According to HSE06, a Na self-interstitial in NaDySe2 (space group R-3m, #166) (remark: 4f levels left out) has a trap level Et − Ev (+1/0) of 2.58 eV and a donor ionization energy (+1/0) of 0.04 eV. At the r²SCAN+rVV10 level, a random alloy of Hf0.889Zr0.111Se2 (space group P-3m1, #164) shows a heat of formation of -1.5 eV atom⁻¹.